DFT results

## Ru (0001), bare, reaction SiMe2(nOct)(NMe2) → SiMe2(nOct)* + NMe2* (SiMe2(nOct)(NMe2) = (dimethylamino)dimethyl(octyl)silane), 1.57 nm² supercell
rev-vdW-DF2//r²SCAN+rVV10 results
remark: not checked against measurements
ΔEr for forming the adsorbed products from the non-interacting reactants, with the surface annealed: -2.38 eV

## indium gallium zinc oxide (InGaZnO4) in P2/m, complex formed by zinc on the gallium site and gallium-site aluminum, Ga and Zn ordered in rows, charge 0, spin 1/2, about Cs symmetry, nucleus: O with 1 Al at 1.84 Å and 2 Zn at 2.09 to 2.10 Å, with the most spin
HSE results
¹⁷O A-tensor eigenvalue of smallest magnitude: 64.4 MHz
principal component of A(¹⁷O) with the second-largest magnitude: 65.8 MHz
¹⁷O A-tensor eigenvalue of largest magnitude: -288 MHz
core-polarization contribution to the ¹⁷O isotropic hyperfine coupling constant: 101 MHz

## alpha-cristobalite SiO2 (101) surface carrying 4.9 × 10¹⁴ single silanols/cm², band of the O-H stretch of hydrogen-bonded OH bonded to Si (the higher in wavenumber of 2 such; one mode per cell) at the reacting site after the step O-H* + Mo(NtBu)2(NMe2)2 → O-Mo(NtBu)2(NMe2)* + HNMe2, cell area 1.6 nm²
r²SCAN+rVV10 results
remark: not checked against measurements; the product may have lower forms
IR band intensity per simulation cell (electric field along the surface normal): 18 km/mol

## Al in Fm-3m, Si-N pair (Si on Al's site and interstitial N), 108 atoms in the defect-free supercell
RPBE on rescaled r²SCAN geometries results
remark: not checked against measurements; takes r2SCAN's k-mesh correction, which is too large for this functional
binding energy (most stable structure identified, positive for attraction and negative for repulsion): 0.041 eV